First-principles data

formula & space group & method & result \\
\hline
Y4Ta2In3C3 & C2/c & r²SCAN & average Y Bader charge 1.65 e; average Ta Bader charge 1.30 e; average In Bader charge -0.96 e; average C Bader charge -2.10 e \\
Ti$_{6}$MnIr$_{5}$ & Cmmm, No. 65 & r²SCAN & DOS at E$_{F}$ with SOC 0.73 per eV per atom; SOC-corrected cohesive energy 6.07 eV/atom \\
ScZrCu10 & Pmmm & r²SCAN & Fermi-level DOS projected onto Sc 3d orbitals (per eV per Sc atom) 1.29; Fermi-level DOS projected onto Zr 4d orbitals (per eV per Zr atom) 2.37; Fermi-level DOS projected onto Cu 3d orbitals (per eV per Cu atom) 0.19 \\
HfZrSbAs & P-6m2 & r²SCAN & elastic constant C$_{11}$ 169 GPa; elastic constant C$_{12}$ 79.9 GPa; elastic constant C$_{13}$ 92.2 GPa; elastic constant C$_{33}$ 190 GPa; elastic constant C$_{44}$ 110 GPa \\
SrLa$_{2}$Mg$_{9}$ & R$\bar{3}$m, No. 166 & r²SCAN & reflection dip wavelength λ$_{dip}$ 520 nm; reflectivity at the dip wavelength 62 % \\
Ba3Hf2Se7 & Cmmm & r²SCAN+rVV10 & conduction-band effective mass 0.26 mₑ \\
Ni3Be2Si2 & R3m & r²SCAN & width of the hyperbolic region 0.00 eV; ⟨ε$_{2}$^inter⟩ (800–2500 nm) 24 \\
Ta$_{3}$CSb & Cmcm, No. 63 & r²SCAN & 5p-projected electron count per Sb site in the occupied bands 3.5; antimony 5p band centre (filled states only, Fermi level at zero) -4.72 eV \\